When cubic Mn (Fm$\bar{3}$m, #225) (at a pressure of 6 GPa) is calculated with r2SCAN meta-GGA (remark: doubtful: it includes the strain energy of another functional's geometry), the enthalpy relative to the bcc phase is 106.6 meV/atom.